Calculations on the (100) face of CsVSSe2 (P-1) (film 10.9 angstroms in thickness) with r2SCAN yield a mean distance to the nearest neighbour of 2.519 Å, a distance between the film's outermost nuclei of 9.654 Å and a shortest distance between two atoms of 2.171 Å.

With r2SCAN, we obtain for the (110) face of IrRhZnGa (F-43m) (film 8.5 angstroms in thickness) a mean distance to the nearest neighbour of 2.555 Å, a distance between the film's outermost nuclei of 6.663 Å and a shortest distance between two atoms of 2.520 Å.

Calculations on the (10-10) face of Ca2Pd3Sb (P63/mmc) (film 14.5 angstroms in thickness) with r2SCAN yield a mean distance to the nearest neighbour of 2.821 Å, a distance between the film's outermost nuclei of 13.13 Å and a shortest distance between two atoms of 2.621 Å.

With PBEsol, we obtain for a thin film exposing the (10-10) face of YNi2Ge (approximately 10 Å thick, indexed in the ordered unit cell, with Co on the outermost Ni sites) a mean distance to the nearest neighbour of 2.447 Å, a height between the outermost atoms of 8.855 Å and a distance from a replaced site to the nearest atom of the rest of the film of 2.358 Å.